At the optB86b-vdW level, H3PO2 [P21] shows an E_f of -1.00 eV per atom. In experiments on H3PO2 (phase not stated), the formation enthalpy is -145.5 kcal/mol (298 K). At the r2SCAN level, Cs2NaAlF6 [Fm-3m] (no spin) shows an E_f of -3.42 eV per atom. According to HSEsol, NaLiSnTe2 [P4/nmm] has an E_f of -0.76 eV per atom. According to r2SCAN, ScPd2Al3 [P6/mmm] has an E_f of -0.81 eV per atom.